With HSE06 on r2SCAN+rVV10 geometries, we obtain for polar orthorhombic (Pca21) ZrO2 with Cr on 12.5% of the cation sites and compensating vacancies on 3.12% of the O sites (stress-free, one quasi-random Zr28Cr4O62 cell, uniform polarization reversal through the tetragonal structure) (remark: the tetragonal structure is distorted) a computed E_gap (at the transition state) of 4.06 eV. Calculations on the reaction [C5H7O2]* + Ru(dmpd)2 → dmpd* + [C5H7O2]Ru(dmpd) (Ru(dmpd)2 = bis(2,4-dimethylpentadienyl)ruthenium) at a full inhibitor layer of acetylacetone (enol) (bound by Hacac + NH2* → C5H7O2* + NH3; 3.4 per nm²), less one molecule per cell, on a-Si3N4 slab terminated by NH2 (4.3 nm⁻²) and NH (4.3 nm⁻²) (slab cell with a surface area of 1.16 nm²) with r2SCAN+rVV10 (remark: not checked against measurements; from a constrained structure, not a true saddle; its edge-sharing tetrahedra may be unusually reactive; one patch of a glass that a learned potential made; the slab has a lower form) yield an ETS − E(separated reactants) of 6.32 eV and an ETS − EIS, with the adsorbed state as initial state (IS) of 7.17 eV.